Simulation summary

Q: What does r2SCAN molecular dynamics give for the recoil ejection of Si(NH2) from the surface of β-Si3N4(10-10) surface with 4.5 NH2/nm² and 4.5 NH/nm² (COM kick to Si(NH2) along the outward normal, E_recoil = 18.95 eV, 3 Si-N bonds to slab, group's Si at depth 2.23 Å from topmost atom, A_cell = 1.32 nm², T = 0 K, one run)?
A: The normal component of the Si(NH2) kinetic energy after 65.93 fs is 3.00 eV, the normal component of the Si(NH2) kinetic energy after 79.98 fs is 2.40 eV and the normal component of the Si(NH2) kinetic energy after 96.18 fs is 2.11 eV.